Calculated properties

Crystal, Case, Method, Remark, "Trap energy E_T − E_V for the +1/0 transition, with respect to the a-Hf0.5Zr0.5O2 valence band [eV]", Depth of the (+1/0) defect level below the conduction band edge of amorphous Hf0.5Zr0.5O2 [eV], "Trap energy E_T − E_V for the +1/0 transition, with respect to the a-SiO2 valence band [eV]", Depth of the (+1/0) defect level below the conduction band edge of amorphous SiO2 [eV]
extra O atom at an interstitial site near the amorphous Hf0.5Zr0.5O2/amorphous SiO2 interface, "z = 5.8 Å into a-Hf0.5Zr0.5O2 (z = 0 at interface 2), nearest bonded atoms 2 O at q = +2, 1 Hf and 2 Zr at q = -2", HSE06 hybrid DFT, one site in one model; a metastable level; the glass itself may hold the carrier; its depth differs with its charge; this method missed its lab check, 0.92, 4.39, 1.50, 5.97